DFT results

formula  space group  system  method  electron work function [eV]
IrSi3Th(100) surface  I4mm  6.4 Å thick  r2SCAN+D3(BJ)-ATM+SOC  4.10
Nb3Ru4Cu  I4/mmm  (100) surface, 11.0 Å film  HISS  4.64